Computed values

Task: estimate the PET-OMat-S (machine-learned potential) result for Nb$_{2}$TiVS$_{8}$ [No. 8] ((001) biaxial strain, ε = +2%).
Answer: elastic strain energy 4.163 meV per atom and mean in-plane stress σ$_{∥}$ (positive = tensile) 1.631 GPa

Task: estimate the PET-OMat-S (machine-learned potential) result for PbGe4Se2Te3 [I4mm].
Answer: volume per atom 28.6 Å3/atom